initially clean (010) facet of α-phase MoO3 with HF adsorbed to a surface density of 5.4 × 10¹⁴ molecules/cm², 1.29 nm² supercell
functional: r2SCAN+rVV10
remark: a rebuilt layer, which a real surface needn't reach; from a provisional projection; the slab may be too thin
bond-averaged F-Mo ICOHP for added F atoms with Mo coordination number 1: -5.78 eV
avg. F-Mo bond order from ICOBI, added F on 1 Mo: 0.74